Computed values

Within RPA@r²SCAN, orthorhombic Ca$_{4}$SeSF$_{4}$ (Cmmm) is found to have an energy of mixing from Ca2SeF2 and Ca2SF2 in the I4/mmm structure of 1.994 meV/atom.